Simulation summary

the ligand-exchange pathway from ZnCl2 + SiH2I2 to ZnClI + SiH2ClI in the gas phase was studied in PBE0-D3(BJ)//ωB97X-D3(BJ) (remark: not checked against measurements), where its enthalpy of the singlet transition state relative to the separated reactants at 298 K equals 25.9 kJ mol⁻¹.